Computed values

TiAu8 intermetallic (I4/mmm, no. 139) by EAM (force field) -> G_VRH 26.23 GPa, VRH Young's modulus 74.53 GPa, C11 202.3 GPa, C12 119.5 GPa, C13 147.2 GPa, C33 173.5 GPa
MgPbSSe (R-3m, no. 166) by PET-MAD-S 1.6 (machine-learned potential) -> G_VRH 34.09 GPa, VRH Young's modulus 86.03 GPa, C11 95.62 GPa, C12 36.40 GPa, C13 42.00 GPa, C33 112.9 GPa